Computed values

With r²SCAN, we obtain for Sc replacing Sr (site 3 of 4) in ordered Sr0.7Ca0.3 [C2/m] (14.3% Sc doping) a mean distance between the dopant and its 12 nearest neighbours of 3.893 Å and a relative variation of the volume per atom of -7.862 %. With r²SCAN, we obtain for Al replacing Zn in MgAgZn2 [I4/mmm] (1 out of 16) a mean distance between the dopant and its 12 nearest neighbours of 2.842 Å and a relative variation of the volume per atom of 0.522 %. Calculations on vanadium on a lattice site in body-centered tetragonal indium metal (1 out of 32) with r²SCAN yield a mean distance between the dopant and its 12 nearest neighbours of 3.207 Å and a relative variation of the volume per atom of -2.110 %. Calculations on Ru replacing Mn in L10 PtMn (1 out of 16) with PBEsol yield a mean distance between the dopant and its 12 nearest neighbours of 2.695 Å and a relative variation of the volume per atom of 0.011 %. With r²SCAN, we obtain for Bi replacing Sr in LiSrP [P-6m2] (1 out of 8) (remark: doubtful: the result may have an error that comes from the set-up or the analysis) a mean distance between the dopant and its 12 nearest neighbours of 3.239 Å. With r²SCAN, we obtain for Mo replacing Ir (site 2 of 2) in TaIr [Pmma] (1 out of 12) (remark: doubtful: the cell, or its vacuum, may be too small for this result) a mean distance between the dopant and its 12 nearest neighbours of 2.872 Å. Calculations on Gd replacing Ba (site 2 of 2) in Ba3Zr2TiO9 [P-3m1] (1 out of 9) with PBEsol (remark: doubtful: a label or description may not fit the structure that was computed) yield a mean distance between the dopant and its 12 nearest neighbours of 2.837 Å. Calculations on Sn substituting for Sb in Sc4CuC2Sb [P-6m2] (1 in 4) with r²SCAN (remark: doubtful: the cells may differ in a second way, such as a distortion that only some of them made, so their differences needn't come from the stated change) yield a mean distance between the dopant and its 12 nearest neighbours of 3.245 Å. With r²SCAN, we obtain for Mn replacing vanadium in VCo3 [Pm-3m] (1 out of 8) (remark: doubtful: the cells may be in different spin or electronic states, so their differences needn't come from the stated change) a mean distance between the dopant and its 12 nearest neighbours of 2.522 Å. With r²SCAN, we obtain for Ca replacing Mg in Mg3Y3Au2Al [P31m] (1 out of 9) a mean distance between the dopant and its 12 nearest neighbours of 3.314 Å and a relative variation of the volume per atom of 2.101 %. With r²SCAN, we obtain for Ge replacing Ni in L12 trinickel aluminide (1 out of 24) a mean distance between the dopant and its 12 nearest neighbours of 2.524 Å and a relative variation of the volume per atom of 0.782 %. With r²SCAN, we obtain for Ge substituting for Al in NiCu2Al [I4/mmm] (20% Ge) a mean distance between the dopant and its 12 nearest neighbours of 2.548 Å and a relative variation of the volume per atom of 0.417 %.